Within PBE0-D3(BJ)//ωB97X-D3(BJ), the gas-phase ligand exchange Ir(C2H4)2Cp + AlCl3 → Ir(C2H4)2Cl + AlCpCl2 (remark: not checked against measurements; a lower saddle may exist) is found to have a H(TS) − ΣH(isolated starting reactants) at 298 K for step 1 of 2 on the singlet path of 7.7 kJ mol⁻¹.